Compound, Symmetry, System, Functional, Remark, Defect formation energy [eV]
NbPt2ScSn2, #31, "neutral Sn on the Pt site (next to 1 Nb, 3 Sc and 4 Sn), 24-atom cell, from the pure elements", SevenNet-0 (machine-learned potential), -, 2.82
GaMgNiRu, #216, "neutral Ni on the Mg site, 32-atom cell, from the pure elements", MACE-MPA-0 (machine-learned potential), -, 0.48
AlCl6Sc, #146, "neutral Al on the Sc site, 32-atom cell, from the pure elements", r²SCAN+rVV10, doubtful: it includes the strain energy of another functional's geometry, 2.60
As2B4PSb, #160, "neutral Sb on the P site, 32-atom cell, from the pure elements", r2SCAN, -, 1.57